DFT results

## BaSrZnTeO6 (F-43m), (111) surface, against: water
r²SCAN+rVV10 results
remark: from the mean of two faces 0.5 eV apart; about 1.4 eV more on a face of like energy; the crystal distorts in a learned potential
ionisation potential from a semi-local functional: 5.26 eV
EA (semi-local DFT): 3.37 eV